{"formula": "free-standing ZrO2 slab (parent phase: polar orthorhombic Pca21, orientation: (001), cation layers: 6)", "case": "c as the polar axis, (1×2) cell, adsorbates: 2 OH⁻ (positive face) and 2 H⁺ (negative face), defects per 53 Å² cell: 1 Ca_Zr and 1 V_O, dopant site: outermost cation layer at the positive polar face", "xc": "LDA on r²SCAN+rVV10 geometries", "remark": "not checked against measurements; the doped film is only metastable", "solution energy per Ca from rock-salt (B1) CaO, precipitating monoclinic ZrO2 [eV per Ca]": -0.463}